Simulation summary

Within r2SCAN+rVV10, a free-standing (001) slab of monoclinic (P21/c) ZrO2 with 6 cation layers (2×1 cell, bare, doped with 1 La for Zr and 1 interstitial H per 54 Å² cell, dopants in the second cation layer) (remark: not checked against measurements) is found to have an average effective coordination number (ECN) of lanthanum atoms of 6.8, a mean La bond distance of 2.421 Å, a mean QTAIM charge of La of 2.15 e, a shortest La–H distance of 3.06 Å and a mean bond-vector change far from the dopant atoms of 0.02 Å. Within r2SCAN+rVV10, a free-standing (001) film of 6 cation layers cut from antipolar orthorhombic (Pbca) HfO2 (indexed on a 10.0 × 5.2 × 5.0 Å cell, bare, doped with 2 La for Hf and 1 O vacancy per 52 Å² cell, dopants in the outermost cation layer) (remark: not checked against measurements) is found to have an average effective coordination number (ECN) of lanthanum atoms of 5.2, a mean La bond distance of 2.359 Å, a mean QTAIM charge of La of 2.13 e, a d_min(La–La) of 5.70 Å, a shortest La–V_O distance of 2.13 Å and a mean bond-vector change far from the dopant atoms of 0.02 Å. a free-standing (-111) slab of monoclinic (P21/c) Hf0.5Zr0.5O2 with 6 cation layers (Hf and Zr in alternate planes, with 2 H2O taken up on each face, doped with 1 La for Hf and 1 interstitial H per 44 Å² cell, dopants in the outermost cation layer at the face with the higher vacuum level before doping) was studied in r2SCAN+rVV10 (remark: not checked against measurements), where its average effective coordination number (ECN) of lanthanum atoms equals 5.9, its mean La bond distance equals 2.437 Å, its mean QTAIM charge of La equals 2.21 e, its shortest La–H distance equals 2.54 Å and its mean bond-vector change far from the dopant atoms equals 0.00 Å. an unsupported ultrathin film of rutile-phase TiO2 (P42/mnm) consisting of 6 cation planes parallel to (110) (2×1 cell, bare, doped with 2 La for Ti and 1 O vacancy per 38 Å² cell, dopants in the outermost cation layer) was studied in r2SCAN+rVV10 (remark: not checked against measurements), where its average effective coordination number (ECN) of lanthanum atoms equals 6.2, its mean La bond distance equals 2.434 Å, its mean QTAIM charge of La equals 2.18 e, its d_min(La–La) equals 3.73 Å, its shortest La–V_O distance equals 0.68 Å and its mean bond-vector change far from the dopant atoms equals 0.02 Å.